DFT results

## Hf solute at the Σ3 (111)[1-10] STGB in fcc Cu, solute replacing Cu at 2.1 Å from the GB plane, coverage of 1 atom per 0.66 nm²
r2SCAN meta-GGA results
remark: this method missed its lab check
segregation energy from substitutional solution in bulk copper (negative when the solute is bound): 0.05 eV